## Re/Ni(111) (single adatom)
RPBE results
remark: functionals disagree on its spin
nearest Ni neighbor distance at the minimum-energy binding site: 2.32 Å
height above the topmost atom of the clean surface at the most stable adsorption site: 1.76 Å
q_Bader at the most stable adsorption site: 0.09 e
adatom spin moment magnitude (Hirshfeld) at the preferred adsorption site: 2.35 μB
hcp−fcc hollow-site energy difference: -0.050 eV